DFT results

CoPtNi3Al5 (I4mm, #107), (001) biaxial strain, ε = +3% by r2SCAN → strain perpendicular to the (001) plane -4.743 %
Rh4BiP3S4 (P1, #1), P1 atomic arrangement with 42% mixed pairs by r2SCAN → computed band gap 1.0 eV